Simulation summary

Calculations on AgRbCsSbCl6 (space group F-43m) with LDA yield a mean electron effective mass of 0.34 electron masses.
Calculations on Cs2SnBr3I3 (space group R3m) (-2% biaxial strain in the (11-20) plane) with GGA-PBEsol yield a mean electron effective mass of 0.19 electron masses.
Calculations on ZrSiC2 (space group P63mc) (+0.75% biaxial strain in the (0001) plane) with LDA yield a mean electron effective mass of 0.49 electron masses.
Calculations on alpha-sodium molybdate (+1% uniaxial strain parallel to [001]) with LAK (remark: doubtful) yield a mean electron effective mass of 4.81 electron masses.
Calculations on TiZrHfSiO8 (space group I-4m2) ((110) biaxial strain, ε∥ = +2%, ε⊥ = 0) with GGA-PBE yield a mean electron effective mass of 1.77 electron masses.
With GGA-PBEsol, we obtain for cesium thallium trichloride (CsTlCl3) (space group Fm-3m) a mean electron effective mass of 0.26 electron masses.
Calculations on PbSbAsO6 (space group P-31c) ((0001) biaxial strain, ε∥ = +2.4%, ε⊥ = 0) with GGA-PBEsol yield a mean electron effective mass of 0.36 electron masses.
Calculations on Sc4Se3Te3 (space group C2) with GGA-PBEsol (remark: doubtful) yield a mean electron effective mass of 1.51 electron masses.